| Compound | Space group | System | Functional | Remark | Highest phonon wavenumber at q = 0 (without LO–TO splitting) [cm^-1] |
|---|---|---|---|---|---|
| Mg$_4$La$_2$PtCd | No. 38 | - | DFT-PBEsol | without LO-TO splitting | 269 |
| AgCu$_2$Al | No. 6 | - | EAM (force field) | without LO-TO splitting | 305 |
| ZrIr$_2$Si$_2$ | No. 139 | - | DFT-r2SCAN | without LO-TO splitting | 569 |
| Cr$_6$CoNi | No. 187 | - | MEAM (force field) | without LO-TO splitting | 212 |
| RuCo2CuNiAl5 | Amm2 | - | MACE-MPA-0 (machine-learned potential) | without LO-TO splitting | 367 |
| Hf$_3$Zr$_2$CrN$_6$ | No. 10 | - | PET-OMat-S (machine-learned potential) | without LO-TO splitting | 540 |
| RbAuSe | Cmcm | -1% biaxial strain in the (001) plane | DFT-PBEsol | without LO-TO splitting | 235 |
| Ru$_2$Cu$_3$PtAl$_6$ | No. 123 | - | PET-OMat-S (machine-learned potential) | without LO-TO splitting | 403 |
| Pb$_4$MgS$_2$Se$_3$ | No. 166 | - | DFT-PBEsol | without LO-TO splitting | 248 |
| UFe4C4 | I4/m, no. 87 | - | SevenNet-l3i5 (machine-learned potential) | without LO-TO splitting | 624 |
| TeAsI | No. 156 | - | PET-MAD-S 1.6+D3(BJ) (machine-learned potential) | without LO-TO splitting | 216 |
| Sc$_3$Ni$_2$Ag | No. 123 | - | MACE-MPA-0 (machine-learned potential) | without LO-TO splitting | 223 |
| KTl$_3$I$_4$ | No. 65 | - | SevenNet-0 (machine-learned potential) | without LO-TO splitting | 87 |
| Mg$_2$BeCd$_2$HgSe$_6$ | No. 6 | - | PET-OMat-S (machine-learned potential) | without LO-TO splitting | 462 |
| Tl$_2$NbBr$_4$I$_2$ | No. 139 | - | PET-OMat-S (machine-learned potential) | without LO-TO splitting | 230 |
| K$_2$Ba$_2$SbBi | No. 99 | - | DFT (LDA) | without LO-TO splitting | 125 |
| KCaHgSb | P-43m | - | PET-OMat-S+D3(BJ) (machine-learned potential) | without LO-TO splitting | 203 |
| NbW3Co8 | P-4m2 | - | SevenNet-l3i5 (machine-learned potential) | without LO-TO splitting | 362 |
| Zr$_6$Ge$_2$N | No. 162 | - | DFT-PBEsol | without LO-TO splitting | 407 |
| KAlSe$_2$ | No. 140 | - | PET-MAD-S 1.6 (machine-learned potential) | without LO-TO splitting | 417 |
| Pd$_2$Ni$_3$In$_3$ | No. 189 | - | MACE-MPA-0 (machine-learned potential) | without LO-TO splitting | 206 |
| Ca$_2$PbBiO$_6$ | No. 146 | - | MACE-MPA-0 (machine-learned potential) | without LO-TO splitting | 420 |
| C$_8$H$_7$NO$_2$ | No. 4 | at 1 GPa | r2SCAN+D3(BJ) | without LO-TO splitting | 3423 |
| Pb$_3$SSe$_2$ | No. 164 | +0.75% biaxial strain in the (0001) plane | DFT-PBEsol | without LO-TO splitting | 198 |
| C3H6NSb | C2/c | at 4 GPa | r2SCAN+D3(BJ) | without LO-TO splitting | 3215 |
| Nb$_2$Ir$_5$Al | No. 47 | - | PET-OMat-S (machine-learned potential) | without LO-TO splitting | 308 |
| cooperite (PtS) | - | - | GFN1-xTB (tight binding) | doubtful: it relaxed to a cell whose proportions differ from the given one's by over 8%; without LO-TO splitting | 370 |
| La$_3$Cd$_2$Sn$_4$ | No. 12 | - | PET-OMAD-S (machine-learned potential) | without LO-TO splitting | 169 |
| Ti$_2$CoAl$_2$ | No. 160 | - | SevenNet-0 (machine-learned potential) | without LO-TO splitting | 378 |
| CsInAs | No. 12 | - | DFT-r2SCAN | without LO-TO splitting | 181 |
| Cs4RbKSb2 | P-6m2 | - | PET-MAD-S 1.6 (machine-learned potential) | without LO-TO splitting | 104 |
| Pb$_4$CdS$_4$Se | No. 160 | - | MACE-MPA-0 (machine-learned potential) | without LO-TO splitting | 256 |